DFT results

Crystal & Case & Theory & Result \\
\hline
gas-phase reaction NiCl$_2$ + N$_2$H$_4$ → Ni(NH$_2$NH)Cl + HCl & - & ωB97X-D3(BJ) & length of the new hydrogen–chlorine bond in the second reaction product 1.28 angstrom; H–Cl Mayer bond order in the second product (new bond) 0.99 \\
transition state for the gas-phase protolysis reaction ZrCl$_4$ + CH$_3$OH → Zr(CH$_3$O)Cl$_3$ + HCl & singlet PES & ωB97X-D3(BJ) & d(H–Cl) of the forming bond 1.42 angstrom; Mayer bond index for the forming H-Cl bond 0.69 \\
gas-phase silyl-transfer TS leading from the reactants MoCl$_4$ and SiHCl$_3$ to the products Mo(SiCl$_3$)Cl$_3$ and HCl & on the triplet surface & ωB97X-V & d(H–Cl) of the forming bond 1.65 angstrom; Mayer bond index for the forming H-Cl bond 0.34 \\
activated complex of the gas-phase reaction in which SiH4 silylates IrCl3 to yield Ir(SiH3)Cl2 and HCl & reaction path with spin multiplicity 3, step 2 of 2 & ωB97X-D3(BJ) & H–Cl separation for the bond created by the reaction 1.64 angstrom; H-Cl Mayer bond order (bond formed by the reaction) 0.39 \\